First-principles data

Task: estimate the GGA-PBE result for Al3PAsBi (Imm2) (remark: doubtful: it includes the strain energy of another functional's geometry).
Answer: E_form -0.3 eV/atom

Task: estimate the optB88-vdW result for Ni2Zn2SbAs (P4mm).
Answer: E_form 0.0 eV/atom

Task: estimate the PBE+U result for SrFe2Ge2O8 (P-3).
Answer: E_form -2.2 eV/atom

Task: estimate the GGA-PBE result for ReSTe (Pm) (remark: doubtful: it includes the strain energy of another functional's geometry).
Answer: E_form -0.1 eV/atom

Q: What does r²SCAN give for ReMoS2Se2 (P-6m2) (remark: doubtful: it includes the strain energy of another functional's geometry)?
A: The E_form is -0.5 eV/atom.

Task: estimate the r²SCAN result for MgB2Br8 (P-3m1) (remark: doubtful: it includes the strain energy of another functional's geometry).
Answer: E_form -0.8 eV/atom

Q: What does SevenNet-l3i5 (machine-learned potential) give for AlGaNP (P3m1)?
A: The E_form is -0.4 eV/atom.

Q: What does rSCAN give for delafossite CoPtO2 (remark: doubtful: it includes the strain energy of another functional's geometry)?
A: The E_form is -1.1 eV/atom.

Task: estimate the GGA-PBEsol result for Cu2MgGeTe4 (I-4).
Answer: E_form -0.2 eV/atom

Q: What does PBE+D3(BJ) give for TiWSSe3 (P3m1)?
A: The E_form is -0.9 eV/atom.

Q: What does revTPSS give for InGaAlAs3 (Fdd2) (remark: doubtful: it includes the strain energy of another functional's geometry)?
A: The E_form is -0.3 eV/atom.

Task: estimate the MACE-MPA-0+D3(BJ) (machine-learned potential) result for LaLuO3 (lanthanum lutetium oxide) (P-3m1).
Answer: E_form -3.7 eV/atom